With r²SCAN-D4//PBE0-D3(BJ), we obtain for the gas-phase reaction MoO2Cl → MoOCl + O (remark: not checked against measurements) a reaction enthalpy at 298 K of 630.1 kJ/mol.